α-aluminum(III) oxide (#167), germanium-for-aluminum substitution (Ge_Al), charge -2, spin 1/2, about C3 symmetry, nucleus: Al with 6 O at 1.87 to 2.06 Å, 2.94 Å from the atom with the most spin
functional: r2SCAN on HSE06 geometries
remark: this charge is never the stable one; the isotropic part lacks core polarization
²⁷Al Fermi contact coupling A_iso: 42.4 MHz
axial hyperfine coupling constant b of ²⁷Al with A∥ = a + 2b: 5.33 MHz

wurtzite aluminium nitride (#186), carbon-vacancy pair (C_N–V_N), charge -1, spin 1/2, about Cs symmetry, nucleus: Al with 4 N at 1.87 to 1.89 Å, 5.95 Å from the atom with the most spin
functional: HSE06
remark: the isotropic part lacks core polarization
²⁷Al Fermi contact coupling A_iso: 20.2 MHz
axial hyperfine coupling constant b of ²⁷Al with A∥ = a + 2b: 1.71 MHz